Computed values

An O vacancy (charge 0; 0.1 Å into the amorphous Al2O3 from the interface; nearest its centre are Al at 1.7 Å, Zr at 2.1 Å and Zr at 2.2 Å) in a stack of amorphous ZrO2 on amorphous Al2O3 was studied in PBEsol on HSE06 geometries (remark: atoms' shifts narrowly missed their lab check; one small model of the interface), where its defect-induced Al 2p core-level binding-energy shift without final-state effects, for an individual atom 1.7 Å from the defect centre equals -0.32 eV, its defect-induced Zr 3d core-level binding-energy shift without final-state effects, for an individual atom 2.1 Å from the defect centre equals -0.10 eV, its defect-induced Zr 3d core-level binding-energy shift without final-state effects, for an individual atom 2.2 Å from the defect centre equals 0.02 eV, its defect-induced O 1s core-level binding-energy shift without final-state effects, for an individual atom 2.3 Å from the defect centre equals 0.18 eV, its defect-induced O 1s core-level binding-energy shift without final-state effects, for an individual atom 2.8 Å from the defect centre equals 0.07 eV and its defect-induced O 1s core-level binding energy shift (initial-state approximation, single atom at 2.9 Å from the defect centre, lower-valued of 2 groups there) equals -0.25 eV.

Within PBEsol on HSE06 geometries, interstitial H (charge -1; 2.8 Å into the amorphous Al2O3 from the interface at the Si face (0001) of 4H-SiC; nearest its centre are H at 0.0 Å, Al at 1.8 Å and Al at 1.8 Å) in a stack of Al2O3/4H-SiC(0001) stack (remark: atoms' shifts narrowly missed their lab check; one small model of the interface; includes a wider rearrangement of the stack; atoms move off their sites) is found to have a defect-induced Al 2p core-level binding energy shift (initial-state approximation, single atom at 1.8 Å from the defect centre, lower-valued of 2 groups there) of -0.95 eV, an initial-state Al 2p core-electron binding energy shift (ΔCEBE) induced by the defect on one atom lying 1.8 Å from its centre, the higher in value of 2 classes at that radius of -0.63 eV, a defect-induced O 1s core-level binding-energy shift without final-state effects, for an individual atom 2.2 Å from the defect centre of -0.72 eV, a defect-induced O 1s core-level binding-energy shift without final-state effects, for an individual atom 2.3 Å from the defect centre of -1.18 eV, a defect-induced O 1s core-level binding-energy shift without final-state effects, for an individual atom 2.4 Å from the defect centre of -0.82 eV and a defect-induced O 1s core-level binding energy shift (initial-state approximation, single atom at 2.6 Å from the defect centre, lower-valued of 2 groups there) of -1.43 eV.